compound  system  theory  remark  result
interstitial hydrogen just below the silicon-terminated (112) surface of tetragonal WSi₂  energetically most favourable site up to 2.15 Å into the slab, at 1.2 H atoms per square nanometre  BEEF-vdW on rescaled rev-vdW-DF2 geometries  the same calculation in rev-vdW-DF2 missed its lab check on pure metals  absorption energy (H taken from gaseous ½ H2, negative if exothermic) 0.87 eV; energy relative to H on the surface 1.45 eV
atomic fluorine incorporated interstitially just below the Si-terminated (111) facet of CoSi₂  2.0 F/nm², most stable site at a depth of 2.58–5.16 Å  rev-vdW-DF2  this method missed its lab check on pure metals; the thin clean slab is slightly more stable with its upper planes slid  absorption energy (F taken from gaseous HF minus ½ H2, negative if exothermic) 2.53 eV; energy relative to F on the surface 3.69 eV
atomic boron incorporated interstitially just below the Si-terminated (10-12) facet of TaSi₂  energetically most favourable site up to 2.15 Å into the slab, at 1.0 B atoms per square nanometre  BEEF-vdW on rescaled rev-vdW-DF2 geometries  the same calculation in rev-vdW-DF2 missed its lab check on pure metals  absorption energy (B taken from gaseous BH3 minus 3/2 H2, negative if exothermic) -0.51 eV; energy relative to B on the surface 0.31 eV